| Compound | Symmetry | Case | Method | Result |
|---|---|---|---|---|
| tetragonal La<sub>2</sub>Pt<sub>4</sub>ZnSb<sub>3</sub> | P-4m2 | - | r2SCAN meta-GGA | electrons per atom (filled shells, La 5d) 2.2; band centre from the Fermi level (filled shells, La 5d) -2.61 eV; electrons per atom (filled shells, La 4f) 0.2; band centre from the Fermi level (filled shells, La 4f) -1.96 eV; electrons per atom (filled shells, Pt 5d) 9.1; band centre from the Fermi level (filled shells, Pt 5d) -3.66 eV |
| tetragonal CuMoTeO<sub>6</sub> | P-42<sub>1</sub>m | - | r2SCAN+U+rVV10 | energy of formation -1.37 eV per atom |
| orthorhombic Hg<sub>3</sub>PuO<sub>2</sub>F<sub>6</sub> | Cmmm | - | r2SCAN+rVV10 | electron density of states mass 7.7 m_e; effective density of conduction states at 300 K 5.4e+20 per cm³; distance to the next conduction band of its spin 0.17 eV; distance to the conduction bottom of the other spin 0.03 eV; hole mass 2.8 m_e; hole density of states mass 3.6 m_e |
| IrPd4Zn5 | P4/mmm | - | r2SCAN meta-GGA | colour CIELAB (L*) 79; colour CIELAB (a*) 3; colour CIELAB (b*) 8; colour CIELAB (C*) 8 |
| tetragonal ScPd<sub>14</sub>Ga | P4/mmm | - | r2SCAN meta-GGA | unscreened plasma energy of free electrons 4.25 eV; least unscreened plasma energy over polarisations 3.79 eV; plasmonic quality −ε1/ε2 at 633 nm 0.51; sunlight absorbed by an opaque piece 32 %; daylight through a 10 nm film 24 %; width of hyperbolic range 0.00 eV |
| monoclinic NiSnP | P2<sub>1</sub>/c | 119Sn Mössbauer spectrum | r2SCAN meta-GGA | isomer shift against CaSnO3 or SnO2 (Sn) 2.19 mm/s; quadrupole splitting (Sn) -0.65 mm/s; field gradient Vzz (Sn) 7.35 ×10²¹ V/m²; field gradient's asymmetry (Sn) 0.61 |
| hexagonal AgAuGa | P-6m2 | - | r2SCAN meta-GGA | width of hyperbolic range 0.00 eV; mean interband ε2 from 800 to 2500 nm 40 |
| RhPd14Sn | Amm2 | - | r2SCAN meta-GGA | states at the Fermi level per eV per atom of its element (Rh 4d) 1.47; states at the Fermi level per eV per atom of its element (Pd 4d) 1.16; states at the Fermi level per eV per atom of its element (Sn 5s) 0.12; states at the Fermi level per eV per atom of its element (Sn 5p) 0.25 |
| MgHfRh2 | Fm-3m | - | r2SCAN meta-GGA | reflectance (450 nm) 43 %; reflectance (550 nm) 27 %; reflectance (633 nm) 61 %; reflectance (650 nm) 64 % |
| tetragonal Na<sub>2</sub>HAt | P4/nmm | - | r2SCAN + SOC | valence spin splitting 0.00 meV; valence spin splitting coefficient α 0.00 eV Å; conduction spin splitting 0.00 meV; conduction spin splitting coefficient α 0.00 eV Å |
| Hf2Pd2AlBi | I-42d | - | r2SCAN shifted to the HSE06 gap + SOC | refractive index at 589 nm (across c) 4.90; refractive index at 589 nm (along c) 5.21 |
| HfB2O5 | P21/c | - | r2SCAN meta-GGA | calculated least direct gap 5.14 eV; calculated band gap with spin-orbit coupling 5.00 eV |